Simulation summary

low-density a-InGaZnO4 (ρ = 4.75 g/cm³), Ga atom (neighbours O at 1.81, 1.82 and 1.92 Å; H at 1.65 Å; nearest metal In at 3.14 Å; 1.65 Å from the defect) at an O vacancy holding one H (charge +1; as H on metal; the missing O was bonded to 2 In and 1 Ga; nearest metals Ga at 1.7 Å, In at 2.0 Å, In at 2.4 Å, Ga at 3.3 Å and Zn at 3.8 Å)
functional: DFT (r2SCAN)
remark: such values missed their lab check; a learned potential made the glass
NQCC C_Q for Ga-71: 22.1 MHz
η (EFG): 0.47

a-InGaZnO (In:Ga:Zn = 1:1:2), Ga atom (bonded to 4 O; 3.88 Å from the defect) at an O vacancy holding two H (charge 0; as two H on metals; the missing O was bonded to 2 In and 2 Zn; nearest metals Zn at 1.8 Å, In at 2.2 Å, In at 2.4 Å, Zn at 3.0 Å and Ga at 3.4 Å)
functional: LAK on r2SCAN geometries
remark: such values missed their lab check; a learned potential made the glass
NQCC C_Q for Ga-71: 21.4 MHz

amorphous Ga2O3, Ga atom (bonded to 5 O at 1.84 to 1.97 Å), defect-free, quenched sample 1
functional: HSE06 on r2SCAN geometries
remark: such values missed their lab check; a learned potential made the glass
NQCC C_Q for Ga-71: 19.4 MHz

amorphous In-Ga mixed oxide with a molar In-to-Ga ratio of 1:5, Ga atom (bonded to 5 O and 1 H; to 5 O without the defect; 2.03 Å from the defect) at interstitial H (charge -1; as H on metal; nearest metals Ga at 1.6 Å, Ga at 2.0 Å, Ga at 2.4 Å, In at 3.1 Å and Ga at 3.2 Å)
functional: LAK on r2SCAN geometries
remark: such values missed their lab check; a learned potential made the glass; usually not the lowest form at this charge; the sign means little, as η is near 1
NQCC C_Q for Ga-71: 12.5 MHz

a-InGaZnO (In:Ga:Zn = 1:3:2), Ga atom (bonded to 5 O; 3.79 Å from the defect) at an O vacancy (charge 0; the missing O was bonded to 1 In, 1 Ga and 2 Zn; nearest metals Ga at 1.5 Å, Zn at 1.5 Å, Zn at 2.3 Å, In at 2.7 Å and Ga at 3.4 Å)
functional: LAK on r2SCAN geometries
remark: such values missed their lab check; a learned potential made the glass
NQCC C_Q for Ga-71: -8.6 MHz

a-InGaZnO (In:Ga:Zn = 4:1:1), Ga atom (bonded to 4 O; to 5 O without the defect; 3.37 Å from the defect) at an O vacancy (charge +2; the missing O was bonded to 3 In and 1 Ga; nearest metals Ga at 1.6 Å, In at 2.1 Å, In at 2.5 Å, In at 2.8 Å and In at 3.3 Å)
functional: HSE06 on r2SCAN geometries
remark: such values missed their lab check; a learned potential made the glass
NQCC C_Q for Ga-71: 24.4 MHz

a-InGaZnO (In:Ga:Zn = 4:2:3), Ga atom (bonded to 4 O at 1.83 to 1.88 Å), defect-free, quenched sample 3
functional: HSE06 on r2SCAN geometries
remark: such values missed their lab check; a learned potential made the glass
NQCC C_Q for Ga-71: -12.6 MHz

a-InGaZnO (In:Ga:Zn = 2:2:1), Ga atom (bonded to 4 O at 1.80 to 1.89 Å) (the higher in coupling of 2 such), defect-free, quenched sample 2
functional: HSE06 on r2SCAN geometries
remark: such values missed their lab check; a learned potential made the glass
NQCC C_Q for Ga-71: -20.2 MHz

a-InGaZnO (In:Ga:Zn = 1:2:1), Ga atom (bonded to 4 O; 3.93 Å from the defect) at interstitial H (charge -1; as a hydroxyl; nearest metals Zn at 2.3 Å, Zn at 2.4 Å, Ga at 2.5 Å, In at 2.7 Å and In at 3.0 Å)
functional: LAK on r2SCAN geometries
remark: such values missed their lab check; a learned potential made the glass; metals trap two of the electrons, and in HSE06 such forms are almost never as stable as charge +1
NQCC C_Q for Ga-71: 6.3 MHz

amorphous In-Ga-Zn oxide (In:Ga:Zn = 2:3:1), Ga atom (bonded to 6 O; 3.79 Å from the defect) at an O vacancy holding one H (charge -1; as H on metal; the missing O was bonded to 2 In and 1 Ga; nearest metals Ga at 1.8 Å, In at 2.2 Å, In at 2.2 Å, Ga at 3.4 Å and In at 3.5 Å)
functional: HSE06 on r2SCAN geometries
remark: such values missed their lab check; a learned potential made the glass; it may ionize in a larger cell; metals trap two of the electrons, and in HSE06 such forms are almost never as stable as charge +1; includes a lasting rearrangement of the glass
NQCC C_Q for Ga-71: 9.3 MHz

amorphous In-Ga mixed oxide with a molar In-to-Ga ratio of 1:1, Ga atom (bonded to 4 O; 3.40 Å from the defect) at an O vacancy (charge 0; the missing O was bonded to 3 In; nearest metals In at 1.7 Å, In at 1.9 Å, In at 2.6 Å, Ga at 3.4 Å and Ga at 3.5 Å)
functional: HSE06 on r2SCAN geometries
remark: such values missed their lab check; a learned potential made the glass
NQCC C_Q for Ga-71: 21.2 MHz

a-InGaZnO (In:Ga:Zn = 2:1:1), Ga atom (bonded to 4 O; 2.87 Å from the defect) at an O vacancy (charge +2; the missing O was bonded to 2 In and 1 Ga; nearest metals In at 2.2 Å, Ga at 2.9 Å, Zn at 3.2 Å, In at 3.4 Å and Ga at 3.8 Å)
functional: HSE06 on r2SCAN geometries
remark: such values missed their lab check; a learned potential made the glass
NQCC C_Q for Ga-71: -16.8 MHz